Computed values

| formula | symmetry | theory | volume [Å³ per atom] |
|---|---|---|---|
| hexagonal PdAuAl | P6̄2m, #189 | r2SCAN | 15.4 |